DFT results

We ran DFT (PBEsol) on the (11-20) face of Ba4SSe3 in R-3m (film thickness 9.2 Å) and found that its specific surface energy is 0.64 J/m².
We ran DFT (PBEsol) on the (101) face of Ga4Rh in P-421c (film thickness 7.9 Å) (remark: doubtful: the cells may differ in a second way, such as a distortion that only some of them made, so their differences needn't come from the stated change) and found that its specific surface energy is 0.60 J/m².
When the (110) surface of Hf4MoPd3 in P4/mmm (6.9 Å film) is calculated with HSE06 hybrid DFT (remark: doubtful: it includes the strain energy of another functional's geometry), the specific surface energy is 1.84 J/m².
When the (001) face of GaHg2CsTe4 in I222 (film thickness 18.9 Å) is calculated with r2SCAN+D4+SOC (remark: doubtful: it includes the strain energy of another functional's geometry), the specific surface energy is 0.18 J/m².
When the (110) face of CuZr4Sc in P4/mmm (film thickness 6.7 Å) is calculated with PET-OMat-S (machine-learned potential), the specific surface energy is 1.37 J/m².
We ran HSE06 hybrid DFT on the (100) face of AgPd2Sc2 in P4/mbm (film thickness 11.0 Å) (remark: doubtful: it includes the strain energy of another functional's geometry) and found that its specific surface energy is 1.41 J/m².
We ran r2SCAN meta-GGA on the (010) face of Al3NiCoIr in Amm2 (film thickness 4.1 Å) and found that its specific surface energy is 2.09 J/m².
We ran r2SCAN+D3(BJ)-ATM on the (0001) face of Zn3YMg3 in P63/m (film thickness 9.1 Å) and found that its specific surface energy is 1.07 J/m².
We ran SG4 on the (010) surface of CsPbAs in R3m (15.3 Å film) (remark: doubtful: it includes the strain energy of another functional's geometry) and found that its specific surface energy is 0.33 J/m².
We ran WC on the (11-20) face of BiBa2I in R-3m (film thickness 12.6 Å) (remark: doubtful: it includes the strain energy of another functional's geometry) and found that its specific surface energy is 0.47 J/m².
We ran DFT (PBEsol) on the (11-20) face of TiWNb2C4 in R3m (film thickness 6.2 Å) and found that its specific surface energy is 3.31 J/m².
When the (100) face of Y3GeC in Cmcm (film thickness 5.5 Å) is calculated with mBEEF (remark: doubtful: it includes the strain energy of another functional's geometry), the specific surface energy is 1.27 J/m².
When the (010) face of LaO2 in Immm (film thickness 13.2 Å) is calculated with r2SCAN meta-GGA, the specific surface energy is 0.62 J/m².
We ran r2SCAN+rVV10 on the (100) face of CuTi2H2 in I4/mmm (film thickness 4.7 Å) and found that its specific surface energy is 2.21 J/m².
We ran r2SCAN meta-GGA on the (100) face of SnAg2BeTe4 in I-42m (film thickness 6.1 Å) and found that its specific surface energy is 0.44 J/m².
We ran WC on the (110) surface of MnRhTe in F-43m (4.3 Å film) (remark: doubtful: it includes the strain energy of another functional's geometry) and found that its specific surface energy is 1.12 J/m².
When the (10-11) surface of CaZn2P2 in P-3m1 (12.3 Å film) is calculated with PET-OMAD-S (machine-learned potential), the specific surface energy is 1.06 J/m².
We ran r2SCAN meta-GGA on the (11-20) face of InHf4MgN2 in P-6m2 (film thickness 4.8 Å) and found that its specific surface energy is 1.83 J/m².
When the (11-20) surface of PdTe in R3m (11.0 Å film) is calculated with HSE06 hybrid DFT (remark: doubtful: it includes the strain energy of another functional's geometry), the specific surface energy is 0.35 J/m².
We ran HISS on the (10-10) face of Ti6N2O in P-31m (film thickness 13.4 Å) (remark: doubtful: it includes the strain energy of another functional's geometry) and found that its specific surface energy is 2.96 J/m².
When the (100) face of In3Ti4Hf2 in C2/m (film thickness 13.8 Å) is calculated with r2SCAN meta-GGA, the specific surface energy is 1.74 J/m².
We ran PET-MAD-S 1.6 (machine-learned potential) on the (100) face of Sn2ZnBeAs4 in I-4 (film thickness 14.3 Å) and found that its specific surface energy is 0.89 J/m².
We ran MACE-MPA-0 (machine-learned potential) on the (010) face of Ga3NAsSb in Imm2 (film thickness 5.9 Å) and found that its specific surface energy is 0.37 J/m².
When the (010) face of BaVS3 (barium vanadium sulfide) in Cmc21 (film thickness 22.8 Å) is calculated with CHGNet 0.3.0 (machine-learned potential), the specific surface energy is 0.09 J/m².